| Formula | Symmetry | System | Method | Calculated band gap E$_{g}$ [eV] |
|---|---|---|---|---|
| Y$_{2}$PdGe$_{2}$ (100) surface | No. 127 | 13.5 Å film | HSE | 0.0 |